Calculated properties

Calculations on a Ga_Ti center in rutile titanium(IV) oxide (charge +1, spin 1, about Cs symmetry, nucleus: O with 2 Ti at 1.89 to 1.99 Å and 1 Ga at 1.97 Å, 2.77 Å from the atom with the most spin, mean of 2 alike) with PBEsol on HSE06 geometries yield an isotropic ¹⁷O hyperfine coupling a of -2.44 MHz, an axial ¹⁷O hyperfine coupling b (A∥ = a + 2b) of 1.92 MHz, a quadrupole coupling eQVzz/h of ¹⁷O of -2.60 MHz and a net spin on the atom (in its Voronoi cell) of 0.045 electrons. Calculations on a N_O center in monoclinic hafnium(IV) oxide in P2_1/c (charge 0, spin 1/2, on the O site with 3 Hf at a mean 2.08 Å, about C1 symmetry, nucleus: Hf with 6 O at 2.03 to 2.25 Å and 1 N at 2.18 Å, 2.18 Å from the atom with the most spin) with PBEsol on HSE06 geometries (remark: this charge is never the stable one) yield a net spin on the atom (in its Voronoi cell) of -0.005 electrons. With ωB97M-V//ωB97X-D3(BJ), we obtain for gaseous BMeF2 (name: difluoro(methyl)borane) (remark: a structure keeps a stray imaginary mode) a change in the cation's energy on relaxing from the neutral's geometry of -1.23 eV. With scalar-relativistic LDA, we obtain for a free pair of neutral nickel and arsenic atoms (collision: head-on, energy: CM frame, electronic state: lowest found) (remark: not checked against measurements) a distance of closest approach (at 1000 eV) of 0.561 Å and a distance of closest approach (at 3000 eV) of 0.392 Å. With harmonic transition-state theory on rev-vdW-DF2, we obtain for the dissociation of adsorbed CHCC into adsorbed CCC and H on Ni(111) (remark: this method missed its lab check on barriers) a log10 of the forward rate constant in s⁻¹ (200 °C) of 2.4, a log10 of the forward rate constant in s⁻¹ (300 °C) of 4.3, a log10 of the forward rate constant in s⁻¹ (400 °C) of 5.7 and a log10 of the backward rate constant in s⁻¹ (300 °C, per site at unit coverages) of 6.8. With r2SCAN+rVV10, we obtain for a short-circuited Ir(001)/KNbO3(001)/Ir(001) capacitor with a tetragonal P4mm film (17 cation planes thick, ending in NbO2, fcc Ir strained to fit the film, abrupt single-domain model, planes counted from the interface that the polarization points away from) (remark: not checked against measurements) a mean cation Bader charge in cation plane 13 of 2.86 e, a mean cation Bader charge in cation plane 14 of 0.83 e, a mean cation Bader charge in cation plane 15 of 2.84 e, a mean cation Bader charge in cation plane 16 of 0.83 e and a mean cation Bader charge in cation plane 17 of 2.44 e. With LAK on r2SCAN geometries, we obtain for an O atom (neighbours In at 2.15 Å (which has 6 O), In at 2.22 Å (6 O), Zn at 2.26 Å (3 O), In at 2.45 Å (5 O), In at 2.46 Å (6 O); 2.69 Å from the defect) at an O vacancy holding one H (charge 0; as H on metal; the missing O was bonded to 1 In and 2 Zn; nearest metals Zn at 1.3 Å, Zn at 2.1 Å, In at 2.1 Å, Ga at 3.1 Å and Zn at 3.7 Å) in reduced-density amorphous InGaZnO4 (ρ = 5.53 g cm⁻³) (remark: not checked against measurements; a learned potential made the glass; it may ionize in a larger cell; this form is never the stable one in HSE06) an isotropic ¹⁷O hyperfine coupling of -143 MHz, a principal ¹⁷O hyperfine value (smallest in size) of -129 MHz, a principal ¹⁷O hyperfine value (middle in size) of -129 MHz and a principal ¹⁷O hyperfine value (largest in size) of -172 MHz. With HSE06 on r2SCAN+rVV10 geometries, we obtain for an isolated slab with 6 metal-atom layers built from bulk ferroelectric Pca21 Hf0.5Zr0.5O2 in the (010) orientation (polar axis: c, ordering: alternate Hf and Zr planes, adsorbate loading per face: 1 NH3 per 27 Å²) (remark: not checked against measurements; sensitive to the arrangement of H; the k-mesh can miss a band edge) an electron affinity (from the bulk band edge, mean of both faces) of 0.67 eV. Calculations on the reaction Al(N(CH3)2)F2* → Al(N(CH3)2)F* + F* on Al/Rh-terminated RhAl(110) with RPBE//rev-vdW-DF2 (remark: this method puts whole depositions too far uphill) yield a reaction energy (each species adsorbed separately) of 0.50 eV. With r2SCAN+rVV10, we obtain for the removal of one surface atom as AlBr3(g) on initially bare AlN(10-10), after replacing 2.2 N per nm² by 3 Br each (0.93 nm² cell) (remark: not checked against measurements; an upper bound) a removal energy (at the easiest site found, with any ligands taken from the surface) of 5.26 eV. Calculations on the reaction [C2H5O]* + HfCp(NMe2)3 → NMe2* + [C2H5O]Hf(C5H5)(NMe2)2 (HfCp(NMe2)3 = (cyclopentadienyl)tris(dimethylamido)hafnium) at a full inhibitor layer of ethanol (bound by EtOH → C2H5O* + ½ H2; 4.7 per nm²) on bare Cu(111) (1.48 nm² cell, gas at 10 Pa) with transition-state theory on rev-vdW-DF2//r2SCAN+rVV10 (remark: not checked against measurements; an unconfirmed saddle; with estimated vibrations) yield a log10 of the rate constant of the reaction from the adsorbed state in s⁻¹ (250 °C) of 2.1. Calculations on an N dangling bond (backed by three Ga) with added H near the interface of Al2O3 on GaN(0001) (1.3 Å into the GaN from interface 2, the N face, (000-1), of GaN against Al2O3) with hybrid DFT (HSE06) (remark: one site in one model; a lower structure may be missing; not checked against measurements) yield a binding energy (positive if bound) relative to interstitial H 5.1 Å into the GaN (Fermi level at the VBM of GaN) of 1.79 eV, a binding energy (positive if bound) relative to interstitial H 5.1 Å into the GaN (Fermi level at mid-gap of GaN) of 3.27 eV and a binding energy (positive if bound) relative to interstitial H 5.1 Å into the GaN (Fermi level at the CBM of GaN) of 2.59 eV. With hybrid DFT (HSE06), we obtain for wurtzite GaN with Hf on 18.8% of the cation sites and compensating vacancies on 6.25% of the cation sites (stress-free, one quasi-random Ga36Hf9N48 cell) (remark: not checked against measurements) a longitudinal sound speed along c at open circuit of 5.74 km/s. With HSE06-D3//r2SCAN+rVV10, we obtain for GaEt3 adsorbed on fluorinated α-Al2O3(0001), with 15.3 bridging F per nm² (non-dissociative adsorption, θ = 0.73 nm⁻²) (remark: not checked against measurements) an adsorption energy (negative if bound) of -0.70 eV. Calculations on a surface Si atom (bonded to 4 Ni and Si, and to Cl of the adsorbate; level with the adsorbate-free surface's top heavy atom) beside intact adsorbed BCl3 on bare NiSi (010) substrate (Pnma axes, b < a, c) (adsorbate coverage of 0.89 per nm²) with r2SCAN on r2SCAN+rVV10 geometries (remark: the thin slab distorts; the surface is metastable, as it has a lower form; at best metastable, as a reacted form is lower) yield a Bader charge of Si (ground state) of 0.69 e and a Bader charge of Si (with the core hole, counting its charge) of -0.08 e. With r2SCAN+rVV10, we obtain for the band of the bend of SiH bonded to three Si (2 modes per cell) at the reacting site after the step Si2H6(g) → Si2H5* + H* (at the two atoms of one dimer (bare Si and bare Si)) on (2×1) reconstruction of clean Si(001) (computational cell 2.4 nm² in area) (remark: not checked against measurements; this method's intensities are noisy on Si and Ge, and weak ones by twofold or more; the product may have lower forms) an infrared intensity (per cell, field normal to the surface) of 1.0 km/mol. With B2GP-PLYP-D3(BJ)//ωB97X-D3(BJ), we obtain for gaseous Si(iPr)F3 (name: trifluoro(isopropyl)silane) (remark: not checked against measurements; the ion is at best metastable) an anion vertical detachment energy of 1.59 eV. Calculations on the reaction AlH3(N(CH3)3)(g) + RuO4(g) → RuAl(s) + 1/6 N(CH3)3(g) + 5/6 CH3NCH2(g) + 5/6 CO(g) + 19/6 H2O(g) with optB88-vdW//rev-vdW-DF2 (remark: this method missed its lab check, putting depositions too far uphill) yield an electronic reaction energy of -4.61 eV, a reaction free energy with each gas at 1 bar (200 °C) of -6.73 eV, a reaction free energy with each gas at 1 bar (300 °C) of -7.19 eV and a reaction free energy with each gas at 1 bar (400 °C) of -7.65 eV. Calculations on the surface reaction CH2CH* + O* ⟶ CH2C* + OH* on the Ru(10-15) slab with harmonic transition-state theory on rev-vdW-DF2 (remark: this method missed its lab check on barriers) yield a log10 of the forward rate constant in s⁻¹ (200 °C, per site at unit coverages) of -0.7, a log10 of the forward rate constant in s⁻¹ (300 °C, per site at unit coverages) of 1.8, a log10 of the forward rate constant in s⁻¹ (400 °C, per site at unit coverages) of 3.5 and a log10 of the backward rate constant in s⁻¹ (300 °C, per site at unit coverages) of -0.6. Calculations on an oxygen vacancy in a stack of (010)-oriented monoclinic ZrO2 between two TiN(001) electrodes (distance to the outermost electrode plane 4.3 Å, interface 2, in ZrO2 (monoclinic), coordination 3 Zr, sheet density 9.2×10¹³ cm⁻²) with DFT (r2SCAN) (remark: one site in one model; includes a wider rearrangement of the stack; not checked against measurements) yield a formation energy at the electrode's Fermi level (against O2 molecules) of 5.83 eV, a scavenging energy to move this site's O into the electrode (negative if favourable) (on an inner site of the electrode's N in its middle plane, which is pushed towards the interface or into it) of 7.32 eV, a scavenging energy to move this site's O into the electrode (negative if favourable) (in a vacancy of N that the electrode already has) of 1.26 eV and an energy to move this site's O to the nearer interface (negative if favourable) of 0.20 eV. Calculations on gaseous ZrMe4 (name: tetramethylzirconium) with r2SCAN-D4//ωB97X-D3(BJ) (remark: not checked against measurements) yield a vertical ionization energy of 8.83 eV, an adiabatic ionization energy of 8.34 eV, an adiabatic electron affinity of 0.03 eV and an anion vertical detachment energy of 0.61 eV. With PBE0-D3(BJ)/SMD//B3LYP-D4, we obtain for water attack on SiCl2(OH)-Cl with Si–Cl bond rupture in aqueous media (associative pathway in pure water, 3 extra explicit H2O) (remark: this method missed its lab check; the change with temperature is unreliable) a log10 of the Eyring rate per bond in s⁻¹ (80 °C, in pure water) of 5.9 and a log10 of the Eyring rate per bond in s⁻¹ (160 °C, in pure water) of 5.8. Calculations on the reaction [C2H5O]* + Ru(tmm)(CO)3 → [C2H5O]Ru(tmm)(CO)2* + CO (Ru(tmm)(CO)3 = tricarbonyl(trimethylenemethane)ruthenium) at a full inhibitor layer of ethanol (bound by EtOH + OH* → C2H5O* + H2O; 5.6 per nm²), less one molecule per cell, on Cu2O(100) model of the Cu native oxide, with 5.6 bridging OH sites per nm² (1.43 nm² of surface per supercell) with r2SCAN+rVV10 (remark: not checked against measurements; a surface atom is drawn up, over an unknown barrier) yield a reaction energy (from the separated reactants to the adsorbed products) of 1.53 eV and a reaction energy (from the separated reactants to the separated products) of 2.88 eV. Calculations on Y3Os8B6 in Fmmm (relaxed using the r2SCAN functional, a the shortest axis and c the longest) with LAK yield a mean Fermi velocity of 3.04 ×10⁵ m/s.